crystal & symmetry & case & method & remark & result & experimental value \\
\hline
monoclinic manganese selenophosphate & C2/m & - & rev-vdW-DF2 & - & formation energy -0.20 eV/atom & - \\
hexagonal SbNbS$_{4}$ & P$\bar{6}$m2 & Br$_{S}$ (next to 3 Sb), 1/16 substitution & PBE & doubtful: it includes the strain energy of another functional's geometry & substitutional energy -1.08 eV & - \\
monoclinic CuGaI$_{4}$ & C2/m & - & PBE+D3(BJ) & - & lattice parameter a 13.51 Å; lattice constant b 3.979 Å; lattice constant c 6.914 Å; density ρ 5.808 g/cc; ⟨d$_{NN}$⟩ 2.804 Å; cell angle beta (conventional cell) 99.60 deg & - \\
CdAs2 & I4122 & neutral H interstitial, 24-atom cell & r²SCAN & - & largest displacement of a host atom 0.558 Å & - \\
(100)-oriented layered perovskite KLaTiO$_{4}$ surface & - & film thickness 3.8 Å & PBEsol & - & surface formation energy 0.73 J/m2 & - \\
trigonal In$_{5}$AlN$_{6}$ & P31m & - & HSE06@PBE & - & calculated energy band gap 1.21 eV & - \\
trogtalite (cobalt diselenide) & - & Te$_{Se}$, 6.25% Te doping & PBE & - & lattice parameter a 5.879 Å; avg. dopant–NN distance (4 neighbors) 2.551 Å; relative variation of the volume per atom 2.006 % & - \\
rhombohedral Ge$_{7}$Si$_{3}$ & R3m & - & PBE & - & lattice parameter a 4.011 Å; lattice constant c 49.12 Å & - \\
trigonal WMo$_{3}$N$_{4}$ & P$\bar{3}$m1 & Va$_{Mo}^{0}$ (site 1 of 2), 32-atom cell, chemical potentials of the pure elements & PBE & - & defect formation energy 0.66 eV & - \\
(110)-oriented gallium monoarsenide surface & - & film thickness 10.1 Å & HSE06 & - & conduction band minimum below the vacuum level 3.96 eV & electron affinity = 4.07 eV (single crystal, (110) face, photoelectric threshold minus gap) \\
rutile-type chromium(IV) oxide & - & O$_{i}^{0}$, 24 atoms per supercell & AM05 & - & electronic density of states near the Fermi level (within about 0.4 eV) 0.356 states/eV per atom; DOS spin polarization near E$_{F}$ 91.62 %; M$_{tot}$ per cell 16 μB; maximum atom-resolved spin moment 2.213 μB & - \\
(0001)-oriented rhombohedral elemental antimony surface & R$\bar{3}$m & film thickness 7.4 Å & PET-OMAD-S (machine-learned potential) & - & surface formation energy 0.26 J/m2 & - \\
(11$\bar{2}$0)-oriented rhombohedral zinc silicon nitride surface & R3m & film thickness 9.2 Å & AM05 & doubtful: it includes the strain energy of another functional's geometry & surface formation energy 1.06 J/m2 & - \\
trigonal Hf$_{2}$TiC$_{3}$ & P$\bar{3}$m1 & Va$_{Ti}^{0}$, 24 atoms per supercell & PBEsol & - & electronic density of states near the Fermi level (within about 0.4 eV) 0.284 states/eV per atom & - \\
rhombohedral SnSi$_{7}$ & R3m & Sn$_{i}^{0}$, 32 atoms per supercell & PBEsol & - & largest displacement of a host atom 2.200 Å & - \\
(100)-oriented tetragonal niobium monoarsenide surface & I4$_{1}$md & film thickness 8.6 Å & HSE06 & - & E$_{vac}$ − E$_{F}$ 4.82 eV & - \\